First-principles data

Formula & Space group & Case & Functional & Remark & Formation energy [eV atom⁻¹] \\
\hline
tetragonal Te4Ti & P4/mcc, No. 124 & - & OFR2 & - & -0.46 \\
monoclinic SSb2Te2 & Pm, No. 6 & nanosheet, 1 layer & MACE-MPA-0+D3(BJ) (machine-learned potential) & - & -0.11 \\
monoclinic Cd2Hg3S2Se2Te & Pm, No. 6 & - & mBEEF & - & -0.36 \\
tetragonal BFe2SiY & I4mm, No. 107 & - & HSE06 hybrid DFT & doubtful: it includes the strain energy of another functional's geometry & -0.35 \\
orthorhombic AlGe2InO7 & Imma, No. 74 & - & r2SCAN meta-GGA & - & -2.04 \\
monoclinic GeO8Sc4 & C2/m, No. 12 & - & SevenNet-0 (machine-learned potential) & - & -3.07 \\
tetragonal Cu2Nb & I4/mmm, No. 139 & - & optB86b-vdW & doubtful: it includes the strain energy of another functional's geometry & 0.07 \\
cubic GeIrTa & P-43m, No. 215 & - & HSE06 hybrid DFT & doubtful: it includes the strain energy of another functional's geometry & -0.48 \\